Calculations on CuSiF6 (P-1) with vdW-DF yield a maximum site-projected spin moment of 0.742 Bohr magnetons. Calculations on Mg2Hf3ZrIn2 (Fmmm) with MS0 (remark: doubtful: it includes the strain energy of another functional's geometry) yield a formation enthalpy of -0.16 eV per atom. Calculations on WCr8 (I4/mmm) with r²SCAN+rVV10 (remark: doubtful: it includes the strain energy of another functional's geometry) yield a formation enthalpy of 0.27 eV per atom. Calculations on CdGaNO (Pca2_1) with SevenNet-l3i5 (machine-learned potential) yield a Hill shear modulus of 47.43 GPa, a Young's modulus E in the Hill approximation of 127.1 GPa, a VRH Poisson's ratio of 0.340, an isotropic aggregate VP of 5.560 km/s, a transverse acoustic velocity vT in polycrystalline form of 2.741 km/s and a Debye characteristic temperature from elastic data of 380.6 K. Calculations on a neutral vacant magnesium site (site 1 of 3) in Mg3Ga2O6 (R3m) (33 atoms per supercell) with HLE17 yield a total magnetic moment per cell of 2 Bohr magnetons and a maximum site-projected spin moment of 0.621 Bohr magnetons. With r2SCAN, we obtain for TaTe2 (P-6m2) a density of states within about 0.4 eV of the Fermi energy of 0.689 states/eV per atom. Calculations on In2BiSe (Fddd) with HSE06 yield a mean atomic volume of 27.7 Å³ per atom. With PBEsol, we obtain for a substitutional silicon impurity at the indium site (site 3 of 6) in In3N2P (P3m1) (1 out of 18) a density of states within about 0.4 eV of the Fermi energy of 0.081 states/eV per atom.